{"compound": "Hg at the Σ7 (321)[-111] symmetric tilt grain boundary in fcc Al", "system": "one solute atom per 1.19 nm²", "method": "RPBE", "remark": "the same calculation in r2SCAN missed its lab check", "solute binding energy at the most stable site relative to a substitutional site in bulk Al, negative if bound [eV]": -0.38}